Simulation summary

optB86b-vdW on r2SCAN geometries run on NbSi2 (P6222), dissolved Fe, rich limits set by the pure elements or spontaneous vacancies, ignoring other compounds (remark: not checked against measurements) finished: equilibrium Ea for interstitial diffusion from the ground-state site, Nb-rich = 2.87 eV, equilibrium Ea for interstitial diffusion from the ground-state site, Si-rich = 3.35 eV
r2SCAN run on zinc-blende SiGe (F-43m), W on Si's site, an ordered alloy, in its lowest form at each charge (remark: not checked against measurements) finished: V_rel (q = 0) = 7.2 Å³, biaxial strain coefficient of the formation energy, (001) plane, tensile strain positive, charge state q = 0 = -49 meV/%, dE_f/dε (uniaxial stress ∥ [110], tensile ε > 0, q = 0) = -24 meV/%